First-principles data

Within harmonic transition-state theory on r2SCAN+rVV10//rev-vdW-DF2, SiBrI3_ads → SiBrI2_ads + I_ads on silicon-terminated tetragonal WSi2(112) (remark: the same calculation in rev-vdW-DF2 missed its lab check on barriers) is found to have a log10 of the reverse rate constant in s⁻¹ at 300 °C, per site at unit coverages of 7.5 and a log10 of the reaction probability per incident gas molecule at 300 °C of 0.0.